crystal & symmetry & case & functional & remark & E − E(Pmmm ordering) [meV/atom] \\
\hline
VPdPt & #59 & - & mBEEF & doubtful: it includes the strain energy of another functional's geometry & 1.435 \\
MgSnS₂ & #123 & - & MACE-MPA-0 (machine-learned potential) & - & 67.90 \\
Ta₅Nb₅Mn₂ & #25 & Pmm2 chemical order, 41% hetero-pairs & MACE-MPA-0 (machine-learned potential) & - & 0.750 \\
Ni₂MnFe & #123 & - & r2SCAN & doubtful: it includes the strain energy of another functional's geometry & 41.70 \\
Cs₄AuH₃ & #25 & - & HSE06 & - & 0.020 \\
Hf₃ZrRu₄ & #12 & - & BEEF-vdW & doubtful: it includes the strain energy of another functional's geometry & 0.048 \\
MgHfZnCd & #38 & - & PET-OMAD-S (machine-learned potential) & - & -9.461 \\
LaYMnRh₂ & #59 & - & SevenNet-l3i5 (machine-learned potential) & - & -7.307 \\
VZnHgGa & #139 & - & HSE06 & doubtful: it includes the strain energy of another functional's geometry & 9.360 \\
W₂NiPt & #63 & - & MACE-MPA-0 (machine-learned potential) & - & 5.240 \\
W₂Mo₄AlGa & #2 & ordered P-1 structure & N12 & doubtful: it includes the strain energy of another functional's geometry & -0.511 \\
MgCd₃S₃Se & #25 & - & SCAN+rVV10 & doubtful: it includes the strain energy of another functional's geometry & -4.586 \\